First-principles data

[r²SCAN] magnesium monoxide (MgO), Sb diffusing interstitially, path: the lowest for long-range travel, charge -1 (remark: it may have changed its form; not checked against measurements): migration barrier at +2% biaxial strain in the (001) plane in the most favourable orientation = 0.656 eV